•Ga≡N3 defect near the interface of Si3N4 on polar-face Al0.25Ga0.75N, 0.6 Å into the Al0.25Ga0.75N from interface 1, the metal face, (0001), of Al0.25Ga0.75N against Si3N4 by HISS (remark: one site in one model; shallow levels aren't counted; the defect moves or rebonds away from this site) → most stable defect charge state with the Fermi energy at the valence-band maximum of Al0.25Ga0.75N 1 e, stable charge state at the CBM of Al0.25Ga0.75N -1 e
nitrogen dangling bond backed by one aluminum and two gallium atoms in the vicinity of the Al2O3/Al0.25Ga0.75N(0001) interface, 1.3 Å into the Al0.25Ga0.75N from interface 2, the N face, (000-1), of Al0.25Ga0.75N against Al2O3 by DFT-HSE06 (remark: one site in one model; shallow levels aren't counted) → most stable defect charge state with the Fermi energy at the valence-band maximum of Al0.25Ga0.75N 0.00 e, stable charge state at the CBM of Al0.25Ga0.75N -1 e